First-principles data

When Ga6PN3Sb2 (space group Cm) is calculated with PBEsol (remark: doubtful: the cell and its end members may not have kept one structure), the mixing enthalpy with respect to Cm Ga3P2Sb and Cm Ga3N2Sb is 143.6 meV atom⁻¹.